PBEsol+DMFT run on Ni2PtF8, (001)-cut slab, approximately 8 Å thick, indexed in the ordered unit cell, with Br on the outermost F sites finished: maximum PM-phase persistent d-shell moment = 1.928 μ_B, maximum instantaneous local moment of a d shell = 1.947 μ_B
PBEsol run on Cd3Zn2Te4Se [Cm, No. 8] finished: ΔH_f = -0.4 eV atom⁻¹
LDA run on Y3AlO [Pm-3m, No. 221], neutral Al on the Y site, 40-atom simulation cell finished: average DOS within approximately ±0.4 eV of the Fermi level = 0.575 states/eV per atom
HSEsol run on Rh2ZnSn4 [R-3m, No. 166] finished: average DOS within approximately ±0.4 eV of the Fermi level = 0.325 states/eV per atom
HSE06 run on Cs2GeCl3Br [Fmm2, No. 42] finished: computed bandgap energy = 2.4 eV
PBEsol run on Au4Ag2Cd3 [C2/m, No. 12] finished: ΔH_f = -0.1 eV atom⁻¹
LDA run on In2S2Se [R-3m, No. 166] (remark: doubtful: it includes the strain energy of another functional's geometry) finished: ΔH_f = -0.6 eV atom⁻¹
PBEsol+DMFT run on NbRu2Al [Fm-3m, No. 225], Fe-for-Al substitution, on 1 of 8 sublattice sites finished: maximum PM-phase persistent d-shell moment = 3.001 μ_B, maximum instantaneous local moment of a d shell = 3.136 μ_B
HSE06 run on NbWS2Te2, Cl-for-S substitution (next to 2 Nb and 1 W) in a sheet, on 1 of 12 sublattice sites (remark: doubtful: the cells may differ in a second way, such as a distortion that only some of them made, so their differences needn't come from the stated change) finished: substitutional energy = -0.4 eV
r2SCAN run on Pb3SSe2 [C2/c], (010) surface, 12.8 Å film finished: ionization potential (IP) = 4.7 eV
HSE12s run on KH2N [P2_12_12, No. 18] finished: computed direct band gap = 3.980 eV
LDA run on TaWS4 [R3m], P substituting for S (site 4 of 4), 1 in 16 (remark: doubtful: it includes the strain energy of another functional's geometry) finished: substitutional energy = 2.2 eV